First-principles data

With HISS, we obtain for Ag substituting for Mo in MoP2 (Cmc21) (12.5% Ag) a density of states within about 0.4 eV of the Fermi level of 0.140 states/eV per atom. With r2SCAN+D3(BJ)-ATM, we obtain for a neutral Ba vacancy (Vac_Ba) in Ba1 H1 O2 V1 (No. 123) (30-site supercell) a density of states within about 0.4 eV of the Fermi level of 0.307 states/eV per atom, a spin polarisation near the Fermi level of 99.84 %, a net spin moment of the cell of 10 μB and a largest spin moment on one atom of 1.417 μB. With GGA-PBEsol, we obtain for a neutral Rh vacancy (V_Rh) in Ge1 Rh2 Si1 Sr2 (No. 99) (24-site supercell) a density of states within about 0.4 eV of the Fermi level of 0.594 states/eV per atom. Calculations on LiBaNb2O6 (P4/mmm) with GGA-PBEsol yield a density of states within about 0.4 eV of the Fermi level of 0.172 states/eV per atom. With r2SCAN meta-GGA, we obtain for a neutral Bi antisite on the Fe site (Bi_Fe) in Ba3 Bi1 Fe2 O9 (No. 164) (30-site supercell) a density of states within about 0.4 eV of the Fermi level of 0.076 states/eV per atom, a spin polarisation near the Fermi level of 10.83 %, a net spin moment of the cell of 13 μB and a largest spin moment on one atom of 3.916 μB. Calculations on a neutral Se vacancy (site 2 of 3) in Y6CSe5 (C2/m) (36-atom cell) with HSE06 hybrid DFT yield a density of states within about 0.4 eV of the Fermi level of 0.371 states/eV per atom. Calculations on Mn2 Pt1 Ti1 (No. 123) with GGA-PBEsol yield a density of states within about 0.4 eV of the Fermi level of 1.187 states/eV per atom and a largest spin moment on one atom of 2.358 μB. Calculations on Au3 Y4 Zn1 (No. 25) with r2SCAN meta-GGA yield a density of states within about 0.4 eV of the Fermi level of 0.770 states/eV per atom. With MS1, we obtain for ordered Ag₃Ga₀.₅Al₀.₅ (No. 123) a density of states within about 0.4 eV of the Fermi level of 0.285 states/eV per atom. With v2-sregTM, we obtain for an Au dopant on an Ag site (Au_Ag) in Ag1 Pt3 (No. 187) (on 1 of 9 sublattice sites) a density of states within about 0.4 eV of the Fermi level of 1.097 states/eV per atom. With r2SCAN meta-GGA, we obtain for Co3 Pd2 (No. 187) a density of states within about 0.4 eV of the Fermi level of 0.871 states/eV per atom, a spin polarisation near the Fermi level of -69.54 % and a largest spin moment on one atom of 2.242 μB. With HSEsol, we obtain for C3 Si7 (No. 119) a density of states within about 0.4 eV of the Fermi level of 0.069 states/eV per atom. Calculations on a neutral Pd vacancy (V_Pd) (next to 12 Pd) in Pd7 Rh1 (No. 225) (32-site supercell) with MVS yield a density of states within about 0.4 eV of the Fermi level of 1.715 states/eV per atom. With r2SCAN+SOC, we obtain for a P dopant on a N site (P_N) (site 3 of 8) in Mo5 N8 Ta2 W1 (No. 156) (doped with 12.5% phosphorus) a density of states within about 0.4 eV of the Fermi level of 0.392 states/eV per atom. With rVV10, we obtain for Hf4Se5Te3 (Pm) a density of states within about 0.4 eV of the Fermi level of 0.167 states/eV per atom. With GGA-PBEsol, we obtain for Nb1 Re1 S2 Te2 (No. 44) a density of states within about 0.4 eV of the Fermi level of 0.536 states/eV per atom, a shear modulus (Hill average) of 21.19 GPa, a Young's modulus (Hill average) of 57.03 GPa, a Poisson's ratio (Hill average) of 0.345, a longitudinal speed of sound in a polycrystal of 3.473 km/s and a transverse speed of sound in a polycrystal of 1.687 km/s. Calculations on a Bi dopant on a Cu site (Bi_Cu) in Cu1 O2 Zn1 (No. 156) (doped with 25% bismuth) with WC yield a density of states within about 0.4 eV of the Fermi level of 0.519 states/eV per atom. Calculations on permingeatite (Cu₃SbSe₄) with DFT-LDA yield a density of states within about 0.4 eV of the Fermi level of 0.387 states/eV per atom. Calculations on a neutral Sc vacancy (V_Sc) (13-fold site) in Ge4 Pd2 Sc3 (No. 12) (27-site supercell) with r2SCAN meta-GGA yield a density of states within about 0.4 eV of the Fermi level of 0.444 states/eV per atom. With r2SCAN meta-GGA, we obtain for Bi3 Cs4 Tl1 (No. 25) a density of states within about 0.4 eV of the Fermi level of 0.385 states/eV per atom. Calculations on Pd1 Te2 (No. 62) with r2SCAN meta-GGA yield a density of states within about 0.4 eV of the Fermi level of 0.430 states/eV per atom. With DFT-LDA, we obtain for MgZr3Ni8 (Cm) a density of states within about 0.4 eV of the Fermi level of 0.809 states/eV per atom. Calculations on a Pb dopant on a Nb site (Pb_Nb) in beta-Nb₂C (No. 162) (on 1 of 18 sublattice sites) with GGA-PBEsol yield a density of states within about 0.4 eV of the Fermi level of 0.483 states/eV per atom. With r2SCAN+D3(BJ), we obtain for an In dopant on a Mg site (In_Mg) in Cu2 Mg2 Sn2 Sr1 (No. 166) (on 1 of 8 sublattice sites) a density of states within about 0.4 eV of the Fermi level of 0.239 states/eV per atom.